First-principles data

monoclinic CoCrSi2 [#4], +4.5% shear strain between [001] and [010] / MACE-MPA-0 (machine-learned potential) / E(ε) − E(0) 7.517 meV atom⁻¹ / τ_shear 4.602 GPa
rhombohedral Bi2FeAlO6 [#146], +2.25% uniaxial strain along [0001] / MACE-MPA-0 (machine-learned potential) (remark: not the ground state) / E(ε) − E(0) 2.973 meV atom⁻¹ / longitudinal stress in uniaxial tension (+) or compression (−) 3.350 GPa
monoclinic ScCu2InO4 [#12], +1% uniaxial strain along [001] / DFT (PBEsol) / E(ε) − E(0) 0.474 meV atom⁻¹ / longitudinal stress in uniaxial tension (+) or compression (−) 1.336 GPa
tetragonal Ba2InNbO6 [#123], -0.5% biaxial strain in the (001) plane / SevenNet-l3i5 (machine-learned potential) / E(ε) − E(0) 0.670 meV atom⁻¹ / mean biaxial stress (tension positive) -1.440 GPa
trigonal Ge5Si3 [#156], +2.4% biaxial strain in the (0001) plane / DFT (PBEsol) / E(ε) − E(0) 14.07 meV atom⁻¹ / mean biaxial stress (tension positive) 4.068 GPa
trigonal Ga6PAs5 [#156], +1.2% biaxial strain in the (10-10) plane / PET-OMAD-S+D3(BJ) (machine-learned potential) / E(ε) − E(0) 2.779 meV atom⁻¹ / mean biaxial stress (tension positive) 1.683 GPa
ZrPdS4 [P2/m], +2.4% biaxial strain in the (100) plane / r2SCAN+rVV10 / E(ε) − E(0) 9.872 meV atom⁻¹ / mean biaxial stress (tension positive) 3.149 GPa
rhombohedral LaYAlGaO6 [#146], +3% biaxial strain in the (0001) plane, other dimensions held / SevenNet-0+D3(BJ) (machine-learned potential) / E(ε) − E(0) 26.26 meV atom⁻¹ / mean biaxial stress (tension positive) 11.98 GPa
rhombohedral ScInGa2O6 [#146], -1% biaxial strain in the (0001) plane / PET-OMAD-S (machine-learned potential) / E(ε) − E(0) 2.553 meV atom⁻¹ / mean biaxial stress (tension positive) -3.823 GPa
alpha-WO3 [#129], -1% biaxial strain in the (100) plane / MACE-MPA-0 (machine-learned potential) / E(ε) − E(0) 2.223 meV atom⁻¹ / mean biaxial stress (tension positive) -2.506 GPa
tetragonal La2WO6 [#121], -1% biaxial strain in the (001) plane / CHGNet 0.3.0 (machine-learned potential) / E(ε) − E(0) 1.163 meV atom⁻¹ / mean biaxial stress (tension positive) -1.005 GPa
tetragonal AlCu [#123], +1.5% biaxial strain in the (001) plane / vdW-DF-cx (remark: doubtful) / E(ε) − E(0) 2.590 meV atom⁻¹
monoclinic Al6P2As3Sb [#8], +1.6% uniaxial strain along [001] / GFN1-xTB (tight binding) / E(ε) − E(0) 2.070 meV atom⁻¹ / longitudinal stress in uniaxial tension (+) or compression (−) 1.880 GPa
Ba3HfTi2O9 [Amm2], +2% uniaxial strain along [001] / DFT (PBE) / E(ε) − E(0) 2.334 meV atom⁻¹ / longitudinal stress in uniaxial tension (+) or compression (−) 2.820 GPa
spinel ZnNi2O4, -1% biaxial strain in the (111) plane / CHGNet 0.3.0 (machine-learned potential) / E(ε) − E(0) 0.481 meV atom⁻¹ / mean biaxial stress (tension positive) -1.571 GPa
orthorhombic TiSiO4 [#51], +1.5% biaxial strain in the (001) plane / DFT (PBE) / E(ε) − E(0) 2.511 meV atom⁻¹ / mean biaxial stress (tension positive) 1.306 GPa